First-principles data

Q: What does rev-vdW-DF2 give for atomic I adsorbed on Si-terminated MnP-type RhSi(011) (axes b < a < c) precovered with 8.8 I per nm² (1.58 nm² cell) (remark: the layer rearranges into a higher form than its reference, and a lower one may exist)?
A: The shortest bond from adsorbate I to surface Si is 2.68 Å.